First-principles data

Ge on Al's site next to Zr on Al's site in α-Al2O3 (R-3c) (charge -1, spin 1/2, about C3 symmetry, nucleus: Al with 6 O at 1.85 to 1.98 Å, 4.75 Å from the atom with the most spin, mean of 3 alike) was studied in PBEsol on HSE06 geometries, where its ²⁷Al nuclear quadrupole coupling constant (NQCC) equals 2.19 MHz and its Voronoi spin population of the atom equals 0.002 electrons.
Within r2SCAN molecular dynamics, the recoil ejection of F from the surface of fluorinated anatase TiO2(001), with 4.7 terminal F per nm² (kick along the outward normal to the F atom, which has 1 F-Ti bond to the surface and is outermost, 1.28 nm² cell at 0 K, one trajectory after a recoil of 7.188 eV) is found to have a PE gain (t = 6.54 fs) of 1.42 eV, a PE gain (t = 14.17 fs) of 3.05 eV, a PE gain (t = 23.44 fs) of 4.24 eV, a PE gain (t = 32.68 fs) of 4.91 eV, a PE gain (t = 47.93 fs) of 5.49 eV and a PE gain (t = 62.62 fs) of 5.58 eV.
gaseous MoCp2(OMe) (name: bis(cyclopentadienyl)(methoxo)molybdenum) was studied in G0W0@ωB97X-D3(BJ)//ωB97X-D3(BJ) (remark: not checked against measurements), where its binding energy of occupied level 7, counted from the highest, with levels of like energy grouped equals 9.4 eV, its binding energy of occupied level 8, counted from the highest, with levels of like energy grouped equals 9.6 eV, its binding energy of occupied level 9, counted from the highest, with levels of like energy grouped equals 9.8 eV, its binding energy of occupied level 10, counted from the highest, with levels of like energy grouped equals 9.8 eV, its binding energy of occupied level 11, counted from the highest, with levels of like energy grouped equals 10.1 eV and its binding energy of occupied level 12, counted from the highest, with levels of like energy grouped equals 10.3 eV.
Within rev-vdW-DF2//r2SCAN+rVV10, the removal of one surface atom as Ta(g) on bare Ta(110) surface (0.92 nm² cell) (remark: not checked against measurements; an upper bound) is found to have an energy required for removal at the least strongly held site found, any ligands being taken from the surface of 9.70 eV.